Computed values

NiAl [Pm-3m, #221], Ar bound to the Ni vacancy, Ar adjacent to 8 Al and 6 Ni
functional: r²SCAN+rVV10 on rescaled r²SCAN geometries
remark: not checked against measurements; the small cell strains the interstitial, raising its energy
vacancy trapping energy of interstitial argon neglecting zero-point energy (positive when trapping is favorable): 4.42 eV
energy released when the vacancy captures an interstitial Ar atom (positive if exothermic, with r²SCAN zero-point correction): 4.44 eV

loss of one H atom from adsorbed CHNH to the surface, forming HCN* and H*, on Si-terminated WSi<sub>2</sub>(112) in the tetragonal phase
functional: RPBE//rev-vdW-DF2
remark: not checked against measurements; the surface itself rearranges
Δ<sub>r</sub>E for separately adsorbed species: -0.17 eV

clean Si(001)-(2×1), reaction PH3(g) → PH2* + H* (dissociative adsorption; PH2 goes to the Si atom and H to the Sb atom) at the two atoms of one dimer (bare Si and bare Sb), cell cross-section 2.36 nm² parallel to the surface
functional: rev-vdW-DF2//r²SCAN+rVV10
remark: not checked against measurements; the adsorbed state is at another site
pre-reaction adsorption energy, negative when bound: -1.07 eV

zincite (ZnO), point defect C<sub>Zn</sub>, 1×10²⁰ cm⁻³ defects in the +2 charge state, C displaced from the lattice site on relaxation, without phonon–carrier scattering
functional: PBEsol (partly with r²SCAN force constants) + T-matrix and Boltzmann transport
remark: the same calculation in r2SCAN missed its lab check on dopants that give free carriers; rough, as an atom is too loosely held to be harmonic
mean rate of pure mass-difference scattering of phonons by defects at 1.5 THz: 0.53 ns⁻¹
mean rate of pure mass-difference scattering of phonons by defects at 2 THz: 1.6 ns⁻¹
mean rate of pure mass-difference scattering of phonons by defects at 3 THz: 13 ns⁻¹
mean rate of pure mass-difference scattering of phonons by defects at 4 THz: 34 ns⁻¹